First-principles data

Si: the Si(001) surface with 1 N, 1 O and 1 Si added, structure 14edc8; PBEsol; energy from the start: 0.13 eV
HfO2: the (−111) surface of monoclinic HfO2 with 1 C, 1 O and 2 H added, structure 5c2868; PBEsol; energy from the start: -1.37 eV